Within r²SCAN, tetragonal Bi2YO4Te (P4/mmm, #123) is found to have an energy of formation of -1.93 eV per atom.
monoclinic sodium silver manganese telluride (NaAgMnTe3) (P2_1/m, #11) was studied in r²SCAN+rVV10, where its energy of formation equals -0.46 eV per atom.
monoclinic sodium barium protactinium sulfide (Na3Ba2PaS6) (C2/m, #12) was studied in r²SCAN+rVV10, where its energy of formation equals -1.92 eV per atom.
Zr2Nb4In3C3 (C2/c) was studied in r²SCAN, where its energy of formation equals -0.64 eV per atom.
Within r²SCAN+rVV10, orthorhombic K-Sn-Bi compound K2SnBi (Pbcm, #57) is found to have an energy of formation of -0.46 eV per atom.
tetragonal Cr-Ni-Ga compound Cr2Ni9Ga (P4/mmm, #123) was studied in r²SCAN, where its energy of formation equals -0.08 eV per atom.
NbOBr3 (P-421m) was studied in r²SCAN+rVV10, where its energy of formation equals -1.57 eV per atom. In experiments on NbOBr3 (phase not stated), the formation enthalpy is -178.6 kcal/mol (298 K).
Within r²SCAN, orthorhombic Hf-Zn-Al compound Hf4Zn3Al (Pmm2, #25) is found to have an energy of formation of -0.28 eV per atom.
Within r²SCAN, SrNi2Ga9 (P6/mmm) is found to have an energy of formation of -0.30 eV per atom.
rhombohedral TiHSeCl (R3m, #160) was studied in r²SCAN+rVV10, where its energy of formation equals -1.23 eV per atom.
orthorhombic barium erbium sulfide (BaEr2S4) (Pnma, #62) was studied in r²SCAN, where its energy of formation equals -2.49 eV per atom.
Within r²SCAN+rVV10, triclinic C16H13ClO3 (P-1, #2) is found to have an energy of formation of -0.17 eV per atom.